Simulation summary

[DFT-PBEsol] NbZrCN (space group P4/mmm), at 8 GPa: (V − V0)/V0 = -2.578 %
[DFT-PBE] WZ InAs, at 3 GPa: (V − V0)/V0 = -5.311 %
[DFT-PBEsol] AlFeLa₂O₆ (space group #123), at 10 GPa: (V − V0)/V0 = -4.363 %
[DFT-PBEsol] MgNi3O4 (space group R-3m), at 3 GPa: (V − V0)/V0 = -1.386 %
[DFT-PBEsol] AlScLa₂O₆ (space group #123), at 1.5 GPa: (V − V0)/V0 = -0.786 %
[DFT-PBE] SnBaO₂S (space group #123), at 10 GPa: (V − V0)/V0 = -8.947 %
[DFT-PBEsol] ordered In₀.₅Ga₀.₅AlO₃ (space group #146), at 7.5 GPa: (V − V0)/V0 = -3.313 %
[DFT-PBEsol] AlCoAg₂ (space group #123), at 2 GPa: (V − V0)/V0 = -1.294 %